{"formula": "diamond-cubic Ge", "sg": "Fd-3m", "case": "N on Ge's site next to P on Ge's site, at the measured lattice, charge 0, C3v symmetry, local vibrational mode: the 3rd highest of 3", "xc": "RPBE", "harmonic vibrational frequency (64-site supercell, single k-point) [cm-1]": 303}
{"formula": "gaseous NbO2Br⁺", "case": "doublet, cation of: bromodioxoniobium", "xc": "ωB97X-D3(BJ)", "harm. freq. (mode 1/6, ascending) [cm-1]": 140, "harm. freq. (mode 2/6, ascending) [cm-1]": 182, "harm. freq. (mode 3/6, ascending) [cm-1]": 218, "harm. freq. (mode 4/6, ascending) [cm-1]": 369, "harm. freq. (mode 5/6, ascending) [cm-1]": 665, "harm. freq. (mode 6/6, ascending) [cm-1]": 1073}
{"formula": "zinc-blende Si0.5Ge0.5", "sg": "F-43m, cubic", "case": "O interstitial, an ordered alloy, charge 0, Cs symmetry, local vibrational mode: the highest of 2, mainly a stretch of Si-O", "xc": "RPBE at r2SCAN's lattice", "harmonic vibrational frequency (64-site supercell, single k-point) [cm-1]": 967}
{"formula": "4H-carborundum", "sg": "P63mc, hexagonal", "case": "B–Al complex (B_Si–Al_Si), 4H polytype, charge 0, Cs symmetry, local vibrational mode: the 3rd highest of 3, mostly of atoms other than the defect's B, in a phonon gap", "xc": "r²SCAN", "remark": "its lab check passed, but had no case like this; the structure may be metastable in r2SCAN", "wave number within the harmonic approximation [cm-1]": 671, "harmonic LVM frequency ω with ¹³C instead of ¹²C at one C neighbor 1.61 Å from the defect B atom [cm-1]": 657}
{"formula": "β-Si3N4(0001) with 6.0 NH2/nm² and 6.0 NH/nm²", "case": "gain peak (mostly the antisymmetric N-H stretch of hydrogen-bonded NH2 bonded to Si) in the infrared difference spectrum (after less before, reacting groups only, field normal to the surface, 20 cm-1 line width) of the step N-H* + HfCp(NMe2)3 → N-Hf(C5H5)(NMe2)2* + HNMe2, 1.5 nm² surface cell", "xc": "r2SCAN+rVV10", "remark": "such values missed their lab check in r2SCAN+rVV10; the product may have lower forms", "wave number (harmonic) [cm-1]": 3560}
{"formula": "Si(001)-2×1 surface without adsorbates", "case": "band of the scissor of SiH2 bonded to two Ge (one mode per cell) at the reacting site after the step SiH2(g) → SiH2* (at the two atoms of one dimer (bare Ge and bare Ge)), 2.4 nm² surface cell", "xc": "PBEsol", "remark": "the product may have lower forms", "wave number (harmonic) [cm-1]": 830}
{"formula": "OH-terminated α-cristobalite SiO2(101) with 4.9 single Si-OH groups per nm²", "case": "band of the O-H stretch of OH bonded to Si (2 modes per cell) at the reacting site before the step Hf-O-H* + ZrCl4 → Hf-O-ZrCl3* + HCl (earlier: HfCl4 binds at O-H and loses Cl as HCl, then H2O replaces the grafted group's Cl with OH, releasing HCl (three times)), 1.6 nm² surface cell", "xc": "PBEsol", "remark": "such values missed their lab check in r2SCAN+rVV10", "harmonic freq. (intensity-weighted avg.) [cm-1]": 3638}
{"formula": "gaseous NbO2⁻", "case": "singlet, anion of: niobium dioxide", "xc": "ωB97X-D3(BJ)", "harm. freq. (mode 1/3, ascending) [cm-1]": 317, "harm. freq. (mode 2/3, ascending) [cm-1]": 933, "harm. freq. (mode 3/3, ascending) [cm-1]": 987}
{"formula": "gaseous GeOCl2⁺", "case": "doublet, cation of: dichlorooxogermanium", "xc": "ωB97X-D3(BJ)", "harm. freq. (mode 1/6, ascending) [cm-1]": 141, "harm. freq. (mode 2/6, ascending) [cm-1]": 170, "harm. freq. (mode 3/6, ascending) [cm-1]": 173, "harm. freq. (mode 4/6, ascending) [cm-1]": 479, "harm. freq. (mode 5/6, ascending) [cm-1]": 578, "harm. freq. (mode 6/6, ascending) [cm-1]": 797}
{"formula": "o-hafnium(IV) oxide", "sg": "Pca21, orthorhombic", "case": "H–Si complex (H_i–Si_Hf), charge -1, C1 symmetry, local vibrational mode: the 3rd highest of 6, a bend or wag of H across its bond to Si", "xc": "HSE06 at r2SCAN's lattice", "wave number within the harmonic approximation [cm-1]": 944}
{"formula": "zircon-type hafnium(IV) silicate", "case": "Si-on-Hf antisite defect, charge 0, Cs symmetry, local vibrational mode: the 3rd highest of 4, mostly of atoms other than the defect's Si, in a phonon gap", "xc": "HSE06 at r2SCAN's lattice", "remark": "its lab check passed, but had no case like this; the structure may be metastable in r2SCAN", "wave number within the harmonic approximation [cm-1]": 785}
{"formula": "AlN(10-10), with one NH2 on each top Al and one H on each top N", "case": "band of the symmetric N-H stretch of hydrogen-bonded NH2 bonded to Al (one mode per cell) at the reacting site after the step N-H* + Hf(NMe2)4 → N-Hf(NMe2)3* + HNMe2, 0.9 nm² cell", "xc": "rev-vdW-DF2", "remark": "the product may have lower forms", "wave number (harmonic) [cm-1]": 3316}
{"formula": "hydroxylated α-Al2O3(0001) surface with 15.3 bridging OH groups per nm²", "case": "band of the bend of OH bonded to two Al (the higher in wavenumber of 2 such; one mode per cell) at the reacting site before the step O-H* + SiH3(NSi2H6) → O-SiH3* + disilazane, 1.4 nm² surface cell", "xc": "PBEsol", "remark": "such values missed their lab check in r2SCAN+rVV10", "wave number (harmonic) [cm-1]": 906}
{"formula": "gaseous ZnClI", "case": "name: chloroiodozinc", "xc": "ωB97X-D3(BJ)", "harm. freq. (mode 1/4, ascending) [cm-1]": 88, "harm. freq. (mode 2/4, ascending) [cm-1]": 88, "harm. freq. (mode 3/4, ascending) [cm-1]": 236, "harm. freq. (mode 4/4, ascending) [cm-1]": 467}
{"formula": "gaseous CoCl3⁺", "case": "quartet, rearranged, cation of: cobalt trichloride", "xc": "ωB97X-D3(BJ)", "harm. freq. (mode 1/6, ascending) [cm-1]": 8, "harm. freq. (mode 2/6, ascending) [cm-1]": 48, "harm. freq. (mode 3/6, ascending) [cm-1]": 66, "harm. freq. (mode 4/6, ascending) [cm-1]": 171, "harm. freq. (mode 5/6, ascending) [cm-1]": 493, "harm. freq. (mode 6/6, ascending) [cm-1]": 567}
{"formula": "hydroxylated hexagonal La2O3(0001) surface with 10.0 OH/nm²", "case": "band of the bend of OH bonded to three La (the highest in wavenumber of 6 such; one mode per cell), 1.2 nm² surface cell", "xc": "r2SCAN+rVV10", "remark": "such values missed their lab check in r2SCAN+rVV10; one of several forms of this termination", "wave number (harmonic) [cm-1]": 1093, "harmonic frequency with H replaced by D [cm-1]": 777}
{"formula": "bixbyite In2O3", "sg": "Ia-3", "case": "interstitial N, charge 0, C1 symmetry, local vibrational mode: the 3rd highest of 3, in a phonon gap", "xc": "RPBE at r2SCAN's lattice", "remark": "its lab check passed, but had no case like this", "wave number within the harmonic approximation [cm-1]": 284}
{"formula": "clean GaN(10-10)", "case": "band of the bend of NH bonded to three Ga (2 modes per cell) at the reacting site after the step H2O(g) → OH* + H* (at two bonded surface atoms (bare Ga and bare N)), 1.3 nm² surface cell", "xc": "rev-vdW-DF2", "remark": "the product may have lower forms", "harmonic freq. (intensity-weighted avg.) [cm-1]": 926}
{"formula": "ZB indium monophosphide", "case": "vacancy–N complex (V_P–N_P), charge +3, Cs symmetry, local vibrational mode: the 2nd highest of 3", "xc": "HSE06 at r2SCAN's lattice", "harmonic vibrational frequency (64-site supercell, single k-point) [cm-1]": 436}
{"formula": "gaseous OsOF⁻", "case": "singlet, anion of: fluorooxoosmium", "xc": "ωB97X-D3(BJ)", "harm. freq. (mode 1/4, ascending) [cm-1]": 125, "harm. freq. (mode 2/4, ascending) [cm-1]": 128, "harm. freq. (mode 3/4, ascending) [cm-1]": 610, "harm. freq. (mode 4/4, ascending) [cm-1]": 1073}
{"formula": "gaseous InH2⁺", "case": "singlet, cation of: indium dihydride", "xc": "ωB97X-D3(BJ)", "harm. freq. (mode 1/4, ascending) [cm-1]": 656, "harm. freq. (mode 2/4, ascending) [cm-1]": 656, "harm. freq. (mode 3/4, ascending) [cm-1]": 2032, "harm. freq. (mode 4/4, ascending) [cm-1]": 2095}
{"formula": "clean Ru(0001)", "case": "band of the Ru-Mo stretch of Mo bonded to five F and three Ru (mixed with the skeletal bend at Mo bonded to five F and three Ru; motion of the slab's own bonds; one mode per cell) at the reacting site after the step MoF6 → MoF5* + F*, 1.0 nm² surface cell", "xc": "rev-vdW-DF2", "remark": "such values missed their lab check in r2SCAN+rVV10; the product may have lower forms", "wave number (harmonic) [cm-1]": 321}
{"formula": "hydroxylated MgO(111), with 13.1 bridging OH per nm²", "case": "gain peak (mostly the antisymmetric C-H stretch of CH3 bonded to Si) in the infrared difference spectrum (after less before, reacting groups only, field normal to the surface, 20 cm-1 line width) of the step O-H* + SiMe3(NMe2) → O-SiMe3* + HNMe2, 0.9 nm² cell", "xc": "r2SCAN+rVV10", "remark": "such values missed their lab check in r2SCAN+rVV10; the product may have lower forms", "wave number (harmonic) [cm-1]": 3078}
{"formula": "wurtzite zinc monoxide", "sg": "P63mc, hexagonal", "case": "N substituting for O, charge -1, C3v symmetry, local vibrational mode: the 3rd highest of 3, mostly of atoms other than the defect's N, in a phonon gap", "xc": "PBEsol at r2SCAN's lattice", "remark": "its lab check passed, but had no case like this", "wave number within the harmonic approximation [cm-1]": 272}
{"formula": "hydroxylated monoclinic ZrO2(-111), with 4.5 bridging OH per nm²", "case": "band of the antisymmetric C-H stretch of CH3 bonded to Si (6 modes per cell) at the reacting site after the step O-H* + SiMe3(NMe2) → O-SiMe3* + HNMe2, 1.3 nm² cell", "xc": "rev-vdW-DF2", "remark": "such values missed their lab check in r2SCAN+rVV10; the product may have lower forms", "harmonic freq. (intensity-weighted avg.) [cm-1]": 3004}